| Compound | Space group | Case | Method | Remark | Highest zone-center phonon [cm⁻¹] |
|---|---|---|---|---|---|
| Ta$_{2}$Co | No. 140 | +1% isotropic strain within the (110) plane | r2SCAN | without LO-TO splitting | 316 |
| CaAuSb | No. 186 | ε_[1$\bar{1}$00] = +1.2%, uniaxial | PBEsol | without LO-TO splitting | 217 |
| TiTaNbMo3 | Cmm2 | - | PET-MAD-S 1.6 (machine-learned potential) | without LO-TO splitting | 219 |
| Ca$_{4}$As$_{2}$HI | No. 166 | - | PBEsol+D3 | without LO-TO splitting | 683 |
| La$_{2}$RuCu$_{3}$ | No. 166 | - | PBEsol | without LO-TO splitting | 220 |
| barium zinc oxysulfide | No. 186 | - | PBEsol | without LO-TO splitting | 591 |
| AlB$_{2}$N$_{3}$ | No. 44 | under 6 GPa | PBEsol | without LO-TO splitting | 966 |
| KAuH$_{2}$ | No. 166 | - | PET-MAD-S 1.6 (machine-learned potential) | doubtful: it relaxed to a cell whose proportions differ from the given one's by over 8%; without LO-TO splitting | 1982 |
| MgHgSe$_{2}$ | No. 166 | - | r2SCAN+D3(BJ) | without LO-TO splitting | 255 |
| TiTaGaC | No. 164 | in the HfTaGaC lattice | r2SCAN | without LO-TO splitting | 623 |
| cesium metaniobate | No. 160 | in the TlNbO$_{3}$ lattice | HSE12 | without LO-TO splitting | 655 |
| B$_{2}$PN | No. 122 | - | PBEsol | without LO-TO splitting | 924 |